First-principles data

BCl3* → BCl2* + Cl* on Mo(321) by harmonic transition-state theory on r2SCAN+rVV10//rev-vdW-DF2 (remark: the same calculation in rev-vdW-DF2 missed its lab check on barriers; a reactant or product has no intact minimum) => log10 of the forward rate constant in s⁻¹ at 200 °C 12.5, log10 of the forward rate constant in s⁻¹ at 300 °C 12.6, log10 of the forward rate constant in s⁻¹ at 400 °C 12.6, log10 of the fraction of gas-phase collisions with the surface that lead to reaction at 300 °C 0.0
BO* → B* + O* on Ru(10-15) by harmonic transition-state theory on rev-vdW-DF2 (remark: this method missed its lab check on barriers; the barrier may be too low, as DFT didn't follow the whole path) => log10 of the forward rate constant in s⁻¹ at 200 °C -4.5, log10 of the forward rate constant in s⁻¹ at 300 °C -1.5, log10 of the forward rate constant in s⁻¹ at 400 °C 0.5, log₁₀(k_−1/s⁻¹), reverse step, per site with θ = 1 for each reacting adsorbate, T = 300 °C 2.8